When La on Hf's site next to N on O's site in monoclinic HfO2 (P21/c) (charge -1, spin 1/2, on the O site with 4 Hf at a mean 2.20 Å, about C1 symmetry, nucleus: Hf with 6 O at 2.05 to 2.24 Å and 1 N at 2.24 Å, 2.24 Å from the atom with the most spin) is calculated with PBEsol on HSE06 geometries (remark: this charge is never the stable one; the isotropic part lacks core polarization), the Hf-177 isotropic HFCC is -14.7 MHz and the axial part (A∥ − A_iso)/2 of the ¹⁷⁷Hf hyperfine tensor is -0.72 MHz.